Computed values

HSE06 run on tetragonal BO₄Ta (I-4, No. 82) finished: theoretical direct gap Eg^dir = 6.45 eV
r2SCAN+U run on orthorhombic AlBeMnO₄ (Imma, No. 74) finished: theoretical direct gap Eg^dir = 1.19 eV
HSE06 run on hexagonal CuNaO (P6₃/mmc, No. 194) finished: theoretical direct gap Eg^dir = 1.72 eV
r2SCAN+rVV10 run on tetragonal CdIn₂Te₄ (I-42m, No. 121) finished: theoretical direct gap Eg^dir = 1.01 eV; vs expt.: CdIn2Te4 (I-4): smallest direct gap 1.25 eV
r2SCAN+U run on spinel AlFeNiO₄ (Imma, No. 74) finished: theoretical direct gap Eg^dir = 2.13 eV
HSE06 run on rhombohedral Al₄C₃ (R-3m, No. 166) finished: theoretical direct gap Eg^dir = 2.89 eV, D_calc = 2.99 g/cc; vs expt.: density 2.95 g/cm³ (D71)
r2SCAN+U run on triclinic Fe₂(SO₄)₂(OH)·H₂O (P1, No. 1) finished: theoretical direct gap Eg^dir = 0.96 eV
HSE06 run on HgTe (P2/c) finished: theoretical direct gap Eg^dir = 1.05 eV; vs expt.: HgTe (zincblende, F-43m): band gap 0.0 eV (298 K, zero-gap, direct)
r2SCAN+U run on tetragonal Mg₄O₅V (I4/m, No. 87) finished: theoretical direct gap Eg^dir = 2.55 eV
r2SCAN+U+rVV10 run on hexagonal Br₃V (P6₃/mcm, No. 193) finished: theoretical direct gap Eg^dir = 1.37 eV
r2SCAN+D4 run on C3H3S2I (Cmcm) finished: theoretical direct gap Eg^dir = 1.35 eV
HSE06 run on monoclinic Ba₂LaO₆Ta (P2₁/c, No. 14) finished: theoretical direct gap Eg^dir = 5.21 eV, D_calc = 7.12 g/cc, energy above the lowest-energy combination of other phases = -14 meV/atom